First-principles data

ZnCdMgO3 (space group Imm2, No. 44) (+3% [100] uniaxial strain, lateral dimensions fixed) was studied in MACE-MPA-0 (machine-learned potential), where its elastic strain energy equals 6.173 meV atom⁻¹ and its axial stress under uniaxial loading (tensile positive) equals 4.752 GPa.
PbTi2SnO6 (space group P4mm) (+0.75% biaxial strain in the (110) plane) was studied in HSEsol, where its theoretical energy gap equals 1.95 eV.
Within r²SCAN, L12 PdNi3 (spin-restricted) is found to have a volume per atom of 11.6 Å^3/atom.
Within r²SCAN, CdSnO2 (space group P4mm, No. 99) (in the unit cell of SnZnO2) is found to have a density of states N(E) averaged over approximately EF ± 0.4 eV of 0.294 states/eV per atom.
MnNaP (space group P4/nmm, No. 129) was studied in GGA-PBE, where its net magnetization equals 0.43 Bohr magnetons per atom.
Within GGA-PBE, vacancy-ordered double perovskite SnCs2Cl6 ((110) in-plane biaxial strain of -2%) is found to have a lowest optical phonon frequency at Γ (imaginary shown as negative) of 30.48 cm^-1.
Within GGA-PBEsol, TaVO4 (space group P-4m2, No. 115) (remark: without LO-TO splitting) is found to have a highest phonon wavenumber at q = 0 (without LO–TO splitting) of 692 cm^-1.
Within SevenNet-l3i5 (machine-learned potential), SnSi3O8 (space group Fmm2) (at 3 GPa) is found to have a volume per atom of 19.6 Å^3/atom.
Within GGA-PBEsol, HfSc4GeSi2O14 (space group Cm, No. 8) is found to have a volume per atom of 12.4 Å^3/atom.
Within r²SCAN, a nanosheet of Sn2CO2 (biaxially strained in plane by +6%) is found to have a theoretical minimum direct band gap of 1.134 eV.
Al2InScN4 (space group P3m1, No. 156) (under 1.5 GPa pressure) was studied in r²SCAN, where its volume per atom equals 12.5 Å^3/atom.
Within GGA-PBE, MoWO6 (space group Amm2, No. 38) is found to have a volume per atom of 14.5 Å^3/atom.